Calculated properties

Q: What does HISS give for H interstitial (H_i) near the interface, m-HfO2(001) on a-SiO2 (0.2 Å into the amorphous SiO2 from interface 2, bonded to 1 O at charge +2, bonded to 1 Hf + 1 Si at charge -1) (remark: one site in one model; a metastable level in HSE06; includes a wider rearrangement of the stack; its rebonding leaves an atom further out short of a bond; the H stays a proton, with its electrons on the stack's own atoms; the same calculation in HSE06 missed its lab check)?
A: The trap energy above the monoclinic HfO2 valence band, +1/0 transition is 5.37 eV and the trap energy above the monoclinic HfO2 valence band, 0/-1 transition is 4.31 eV.